DFT results

[r²SCAN+rVV10] CaPt2Ga2 (P4/nmm): volume = 18.3 Å³/atom
[r2SCAN] SnGe5 (P3m1), neutral Ge-site vacancy (V_Ge) (site 7 of 10), 48-site supercell: largest spin moment on one atom = 0.000 μB
[r²SCAN+D3(BJ)] VSn2Se6 (R-3), free-standing 2D crystal, 1 layer thick: formation energy = -0.40 eV/atom
[HSE06] 2H-CuAlO2 (P63/mmc), Na atom occupying a Cu lattice site (Na_Cu), Na doping level: 5.56%: computed widest gap near the Fermi level = 3.385 eV, computed gap between filled and empty levels = 3.385 eV
[HSE12] BeCd2O3 (Cmc21), (110) surface, 10.0 Å slab: computed smallest direct gap = 2.308 eV
[r2SCAN] Mg3IrCu (Cmcm), (110) surface, 8.6 Å slab: work function = 3.52 eV
[HISS] Ru2Co2CuAl5 (P4/mmm), (110) surface, 8.4 Å slab: computed band gap = 0.00 eV
[TASK] Bi2Se2Te (R3m): electron effective mass = 0.19 m_e
[r2SCAN] Co7Ni2 (P-31m), neutral Ni-site vacancy (V_Ni), supercell size: 27 atoms, chemical potential limit: Ni-rich: formation energy = 1.66 eV
[r2SCAN] ordered Mo1.5W0.5S3 (Pm): mean distance from Mo to its 8 nearest neighbours = 2.570 Å, mean distance from W to its 8 nearest neighbours = 2.535 Å
[r²SCAN-L] Zr4IrGa (I422): density of states within about 0.2 eV of the Fermi level = 0.897 states/eV per atom
[r2SCAN] TiTa2Ge6 (C222): formation energy = -0.28 eV/atom
[LDA] ZrTi2V6Mn3 (Immm): density of states within about 0.4 eV of the Fermi level = 1.063 states/eV per atom
[SevenNet-0 (machine-learned potential)] Sc8SnSb5 (I-4), neutral Ar interstitial (Ar_i), pure-element reservoirs, 28-atom supercell: formation energy = 2.00 eV
[SevenNet-l3i5 (machine-learned potential)] Zr2C (R-3m): formation energy = -0.68 eV/atom
[HSE06] Ca2Pd3AgSb4 (C222), Co atom occupying a Pd lattice site (Co_Pd) (5-fold site), sublattice concentration 1/9: substitution energy = 1.62 eV
[HSE06] Cr4Al (I4/m), (110) surface, 18.1 Å slab: work function = 3.96 eV
[r²SCAN+D3(BJ)] ordered InTe0.5Se0.5 (P63mc), free-standing 2D crystal, N = 2 layers (remark: doubtful): ionization potential = 5.84 eV
[PET-OMAD-S (machine-learned potential)] AgCuInGaSe4 (I-4), Zn atom occupying an In lattice site (Zn_In), sublattice concentration 1/4: substitution energy = 0.00 eV
[SOGGA] Sc6Sb5Se (C2/m), (010) surface, 12.2 Å film: density of states within about 0.2 eV of the Fermi level = 0.462 states/eV per atom
[HSE06] NaMg2AlS4 (I-42m), (100) surface, 15.0 Å slab: surface energy = 0.76 J/m2
[PBEsol] SrZnSn2 (P21/m): volume = 26.4 Å³/atom
[HISS] ScV4Ru5 (P4/mmm), (110) surface, 6.4 Å slab: density of states within about 0.2 eV of the Fermi level = 0.483 states/eV per atom
[PBEsol] TaRh2Ni (I4/mmm) (remark: without LO-TO splitting): highest zone-center phonon = 213 cm-1
[r²SCAN+D3(BJ)] ordered InSe0.5S0.5 (Imm2), free-standing 2D crystal, 1 layer thick: electron effective mass = 0.23 m_e
[r²SCAN+SOC] Au5Zn2Al2 (C2/m): density of states within about 0.2 eV of the Fermi level = 0.247 states/eV per atom
[r2SCAN] Sc4IrAg3 (R-3m), neutral Ag-site vacancy (V_Ag) (next to 3 Ag, 3 Ir and 8 Sc), pure-element reservoirs, 32-atom supercell: formation energy = 0.80 eV
[r2SCAN] Ba2Sr3Pd (Immm), (100) surface, 4.4 Å slab: mean distance to the nearest neighbour = 3.423 Å, distance between the film's outermost nuclei = 2.519 Å, shortest distance between two atoms = 2.883 Å
[SevenNet-l3i5 (machine-learned potential)] V2CoNi5 (I4/mmm): shear modulus (Hill average) = 69.47 GPa, Young's modulus (Hill average) = 189.4 GPa, highest zone-centre vibration of the computed cell = 296.7 cm⁻¹, energy of mixing from VCo3 and VNi3 in the Pm-3m structure = 7.467 meV/atom, Poisson's ratio (Hill average) = 0.364, longitudinal speed of sound in a polycrystal = 6.202 km/s
[r2SCAN] CoNi5S8 (I-4m2), neutral Ni-site vacancy (V_Ni) (4-fold site), 28-site supercell: mean outward shift of the defect site's first shell of neighbours = 0.057 Å, largest shift of a host atom = 0.058 Å
[PBEsol] Pd4PtAg3 (Pm): density of states within about 0.4 eV of the Fermi level = 0.870 states/eV per atom, energy of mixing from Pt5Ag3 and Pd5Ag3 in the Amm2 structure = -3.357 meV/atom
[LDA] ZrNbO4 (I41md): density of states within about 0.4 eV of the Fermi level = 0.501 states/eV per atom